r2SCAN+rVV10 run on RuCp2 adsorbed on bare Si0.5Ge0.5(100), with buckled dimers (p(2×2)), molecular adsorption, coverage 0.82 nm⁻² (remark: partly dissociated, with a bond stretched by over 18%; one random arrangement of the alloy) finished: shortest bond from adsorbate Ru to surface Ge = 2.47 Å, shortest bond from adsorbate C to surface Si = 1.91 Å, largest change in Ru–C bond distance upon adsorption = 0.686 Å, maximum adsorption-induced C–C bond length change = 0.104 Å, largest change in C–H bond distance upon adsorption = 0.025 Å
LAK on r2SCAN geometries run on amorphous 1:1:2 indium-gallium-zinc oxide, Zn atom (bonded to 4 O; 2.10 Å from the defect) at an O vacancy (charge 0; the missing O was bonded to 2 Ga and 1 Zn; nearest metals Ga at 1.4 Å, Ga at 1.4 Å, Zn at 2.1 Å, In at 3.1 Å and Zn at 3.2 Å) (remark: such values missed their lab check; a learned potential made the glass) finished: ⁶⁷Zn quadrupolar coupling constant C_Q = 15.3 MHz
r2SCAN+rVV10 with PBEsol's Born charges and ε∞ run on rutile TiO2 with 2 Al for Ti and 1 O vacancy in 16 formula units, lowest arrangement found, (110) film at -1% biaxial strain, space group Fmm2, the ideal rutile cell's axes a ≤ b, single domain at 0 K and fixed strain (remark: this method missed its lab check; the rutile cell can't hold a distortion that may lower it; functionals disagree on how polar it is; for one orientation of the dopants; the cell is polar, so this may be a frozen ferroelectric's response; undoped rutile TiO2 comes out much too soft) finished: minimum eigenvalue of the total (electronic + ionic) dielectric tensor = 43.7, second-largest eigenvalue of the total (electronic + ionic) dielectric tensor = 105, largest principal zero-frequency dielectric constant = 192
PBEsol on HSE06 geometries run on beta-Ga2O3, vacancy–nitrogen defect pair (VGa–NO), charge +3, spin 1/2, on the Ga site with 4 O at a mean 1.84 Å and the O site with 3 Ga at a mean 1.91 Å, about Cs symmetry, nucleus: O with 1 N at 1.32 Å, 1.32 Å from the atom with the most spin finished: isotropic hyperfine parameter a for ¹⁷O = -33.6 MHz, axial component of the ¹⁷O hyperfine tensor, (A∥ − A_iso)/2 = -25.9 MHz, nuclear quadrupole coupling constant of ¹⁷O = -13.5 MHz, net unpaired spin inside the atomic Voronoi polyhedron = 0.145 electrons
LAK on r2SCAN geometries run on amorphous InGaZnO4 (cooled at 3 K/ps), Zn atom (bonded to 4 O; 2.44 Å from the defect) at interstitial H (charge +1; as a hydroxyl; nearest metals Zn at 2.4 Å, Zn at 2.4 Å, In at 2.6 Å, Zn at 2.7 Å and In at 2.9 Å) (remark: such values missed their lab check; a learned potential made the glass) finished: ⁶⁷Zn quadrupolar coupling constant C_Q = -17.0 MHz
DFT (PBEsol) run on polar orthorhombic (Pca21) HfO2 with Sb on 18.8% of the cation sites and compensating vacancies on 4.69% of the O sites, stress-free, one quasi-random Hf26Sb6O61 cell, uniform polarization reversal with the polar and spacer layers swapping roles (remark: not checked against measurements) finished: energy of the switched state relative to the initial state, with the dopant sites unchanged = 40.1 meV per formula unit, P_sp (half the switching charge along c) = 35.4 μC cm⁻²
PBE0-D3(BJ)//ωB97X-D3(BJ) run on gas-phase dissociation FeCpCl(CO) → FeCpCl + CO (remark: not checked against measurements; a ground state's spin is unsure) finished: bond dissociation energy (BDE) at 0 K = 0.34 eV
HISS run on interstitial hydrogen close to the interface between Al2O3 and GaN(0001), a-Al2O3 on Ga-face GaN(0001), interface 1, 3.7 Å into the a-Al2O3, 1 O neighbours for q = +1, 1 Al for q = -1 (remark: one site in one model; one charge is only metastable; its depth differs with its charge; the same calculation in HSE06 missed its lab check) finished: trap energy E_T − E_V for the +1/0 transition, with respect to the GaN valence band = 5.12 eV
r2SCAN+rVV10 run on vacuum-separated ZrO2 (111) slab containing 5 cation planes and constructed from the non-centrosymmetric orthorhombic structure (space group Pca2_1), bulk polarization along c, 1×2 supercell, OH⁻ on the positive termination and H⁺ on the negative one, each at a coverage of 3 per 92 Å² cell (remark: not checked against measurements) finished: normalised mid-film polar displacement δ/δ_bulk along the bulk displacement direction = 126 %, magnitude of the cation off-centring relative to the anions, parallel to the surface, at the centre of the film = 0.274 Å, out-of-plane cation displacement relative to the anions at the slab centre (towards the positive face) = 0.241 Å
PBEsol ΔSCF on r2SCAN+rVV10 geometries run on hydroxylated monoclinic HfO2(-111) surface (2.3 terminal OH/nm², 2.3 bridging OH/nm²), N atom (in C6H16HfN2; bonded to 2 C and Hf, and to Hf of the surface) of the adsorbed product of the step O-H* + O-Hf(NEtMe)3* → (O)2Hf(NEtMe)2* + HNEtMe (earlier: Hf(NEtMe)4 binds at O-H and loses NEtMe as HNEtMe), adsorption density 0.76 nm⁻² (remark: not checked against measurements; the product may have lower forms) finished: N 1s CLS (reference: N bound to 2 C and 1 Hf in gas-phase TEMAHf) = -0.26 eV
harmonic transition-state theory on optB88-vdW//rev-vdW-DF2 run on PH3(ads) → PH2(ads) + H(ads) on Si-terminated IrSi(011) (axes b < a < c) (remark: the same calculation in rev-vdW-DF2 missed its lab check on barriers; the saddle has no imaginary mode on a rigid slab) finished: base-10 logarithm of the forward reaction rate constant in s⁻¹ at 200 °C = 9.4, base-10 logarithm of the forward reaction rate constant in s⁻¹ at 300 °C = 10.0, base-10 logarithm of the forward reaction rate constant in s⁻¹ at 400 °C = 10.3, log10 of the reverse rate coefficient in s⁻¹ per surface site at 300 °C, for unit coverages of the reacting species = 5.4, log10 of the reaction probability per gas-surface collision at 300 °C = 0.0
RPBE on r2SCAN geometries run on Rh atom dissolved interstitially in amorphous Ru70Ta30, inserted into the largest voids, then relaxed, average over sites (remark: the same calculation in r2SCAN missed its lab check; a learned potential made the glass; other atoms move most in some hops; single hops understate the barrier to diffusion) finished: lowest single-hop migration barrier = 1.68 eV
PBE0-D3(BJ)//ωB97X-D3(BJ) run on gas-phase dissociation disilazane → NSi2H6 + H (remark: not checked against measurements) finished: bond dissociation energy (BDE) at 0 K = 4.51 eV
DFT (r2SCAN) run on a-Ga-Zn-O (cation ratio Ga:Zn = 2:1), Ga atom (neighbours O at 1.82, 1.83, 1.84 and 1.90 Å; nearest metal Ga at 3.05 Å; 4.78 Å from the defect) at an O vacancy holding one H (charge 0; as H on metal; the missing O was bonded to 3 Ga; nearest metals Ga at 1.6 Å, Ga at 1.9 Å, Ga at 2.1 Å, Ga at 3.6 Å and Ga at 3.6 Å) (remark: not checked against measurements; a learned potential made the glass; this method's Ga and In couplings were 30 to 70% too small in two measured radicals; the isotropic part lacks core polarization; this form is never the stable one in HSE06) finished: isotropic average Tr(A)/3 of the ⁶⁹Ga hyperfine tensor = 71.1 MHz, smallest-magnitude principal value of the ⁶⁹Ga hyperfine tensor = 69.1 MHz, principal ⁶⁹Ga hyperfine coupling constant of intermediate magnitude = 69.3 MHz, principal ⁶⁹Ga hyperfine coupling constant of largest magnitude = 75.0 MHz
DFT (r2SCAN) run on V_O with added H near the a-SiO2/a-InGaZnO4 interface (model 2), a-InGaZnO4 side of interface 1, d = 0.5 Å (remark: one site in one model; includes a wider rearrangement of the stack; a lower structure may be missing; the passivant doesn't stay bonded at the defect; binding against interstitial H probably comes from the glass's unlike sites, not an attraction; not checked against measurements) finished: energy to release H to an interstitial site 5.0 Å into amorphous SiO2, Fermi level at mid-gap of amorphous InGaZnO4 = 0.68 eV
PBE0-D3(BJ)//ωB97X-D3(BJ) run on the gas-phase ligand exchange WCl5 + Si2H6 → WHCl4 + SiH3SiH2Cl (remark: not checked against measurements; strong spin-orbit coupling is left out) finished: ΔH_r(T = 298 K) = -0.2 kJ/mol
DFT (r2SCAN) run on InGaZnO4 (R3m) containing 3.1×10²¹ cm⁻³ of Sc_Zn defects (25% of Zn sites), crystal with separate Ga and Zn layers, neutral dopants in a periodic supercell, undoped r2SCAN lattice parameters, without SOC (remark: the same calculation in HSE06 missed its lab check) finished: c-axis optical effective mass of the undoped host at the same electron density in the rigid-band approximation = 1.01 m0, basal-plane (⊥ c) electron conductivity mass of the pristine host under equivalent rigid-band n-type doping = 0.561 m0
rev-vdW-DF2//r2SCAN+rVV10 run on α-AlF3(01-12) at its fivefold site, reaction Al* + 3 F* + CO(g) → Al vacancy + AlF3(CO)(g) at a top Al atom (originally bonded to 5 F), 1.92 nm² cell (remark: not checked against measurements) finished: net reaction energy per atom removed = 4.12 eV
DFT (r2SCAN) run on amorphous 1:3:2 indium-gallium-zinc oxide, O atom (of a hydroxyl; neighbours Ga at 1.97 Å (which has 4 O), Zn at 2.00 Å (4 O), Zn at 2.08 Å (4 O); H at 1.013 Å; 1.01 Å from the defect) at interstitial H (charge +1; as a hydroxyl; nearest metals Ga at 2.5 Å, Zn at 2.6 Å, Zn at 2.6 Å, Zn at 2.7 Å and Zn at 2.7 Å) (remark: such values missed their lab check; a learned potential made the glass; the sign means little, as η is near 1) finished: ¹⁷O quadrupolar coupling constant C_Q = -3.51 MHz, electric field gradient asymmetry parameter = 0.91
r2SCAN + SOC run on LiSr2Ge3 (space group Pnnm, orthorhombic), after r2SCAN structural relaxation, unit cell with c < a < b finished: v_F (Fermi-surface average) = 5.57 ×10⁵ m/s
LAK on r2SCAN geometries run on amorphous 10:1:1 indium-gallium-zinc oxide, O atom (neighbours Ga at 1.83 Å (which has 3 O), In at 2.16 Å (5 O), In at 2.29 Å (5 O); 2.95 Å from the defect) at an O vacancy (charge +1; the missing O was bonded to 3 In and 1 Ga; nearest metals Ga at 1.9 Å, In at 2.3 Å, In at 2.5 Å, In at 2.8 Å and In at 3.5 Å) (remark: not checked against measurements; a learned potential made the glass; this form is never the stable one in HSE06) finished: ¹⁷O isotropic hfcc = -42.8 MHz, oxygen-17 principal hyperfine parameter A of smallest magnitude = -30.7 MHz, ¹⁷O hyperfine principal value (intermediate in magnitude) = -31.0 MHz, ¹⁷O hyperfine coupling A_zz (largest-magnitude principal value) = -66.6 MHz
r2SCAN+rVV10 run on ZrO2:Y,F (P21/c monoclinic) with 12.5% cation-site Y and 6.25% anion-site F, stress-free, Zr28Y4O60F4 SQS supercell, one configuration finished: effective coordination of F atoms = 2.9, average bond length of F = 2.220 Å
optB86b-vdW run on a parallel bilayer of InSe midway between AbbA BccB and AbbA CaaC stacking, sites lettered from the bottom, anions in capitals (remark: not checked against measurements; sensitive to the choice of valence shells) finished: E − E(AbbA BccB) = 20.05 meV per unit cell, interlayer separation measured between the facing planes of atoms = 3.154 Å
r2SCAN + SOC + Boltzmann transport with a constant mean free path run on D019 Mg3Sn, crystal structure from r2SCAN (remark: not checked against measurements) finished: orbital MR (B ⊥ I, Bλ = 100 T nm, three-axis average) = 2.9 %, orbital MR (B ⊥ I, Bλ = 1000 T nm, three-axis average) = 78 %, longitudinal orbital MR ratio [ρ(B) − ρ(0)]/ρ(0) at Bℓ = 100 T nm, three-axis mean = 1.3 %, longitudinal orbital MR ratio [ρ(B) − ρ(0)]/ρ(0) at Bℓ = 1000 T nm, three-axis mean = 22 %